DFT results

| compound | symmetry | system | functional | remark | result | measured |
|---|---|---|---|---|---|---|
| NaLiBaSnO4 | I-4, No. 82 | - | LDA | - | mean electron effective mass 0.40 electron masses | - |
| wurtzite CdSe | P63mc, No. 186 | -1.5% biaxial strain in the (0001) plane | GW (G0W0@PBE) | - | calculated smallest direct gap 1.276 eV | unstrained CdSe (P63mc): band gap 1.74 eV (300 K) |
| RbRhSe2 | R3m | - | SCAN | - | formation energy -0.82 eV per atom | - |
| ScRhNiZn | F-43m | - | HSE06 | - | calculated band gap 0.00 eV | - |
| CaAg2 | Imma, No. 74 | -3% biaxial strain in the (010) plane | HSE06 | - | calculated band gap 0.00 eV | - |
| ordered Si0.125Ge0.875 | P-4m2, No. 115 | -1% uniaxial strain along [110] | r²SCAN | without LO-TO splitting | highest zone-center phonon frequency 402 cm⁻¹ | - |
| Cd3Be4S6Se | R3m, No. 160 | - | r²SCAN | - | hole mass (harmonic mean over directions) 0.690 m_e | - |
| Hf2CSn | R-3m | - | r2SCAN+SOC | - | formation energy -0.80 eV per atom | - |